Calculated properties

| Formula | System | Functional | C_Q(¹¹⁵In) [MHz] | Voronoi atomic spin population ρ [electrons] |
|---|---|---|---|---|
| cubic indium sesquioxide | Bi substituting for In (Bi(In)), charge +1, spin 1/2, on the In site with 6 O at a mean 2.19 Å, about C2 symmetry, nucleus: In with 6 O at 2.15 to 2.20 Å, 3.89 Å from the atom with the most spin, mean of 2 alike | PBEsol on HSE06 geometries | 148 | 0.002 |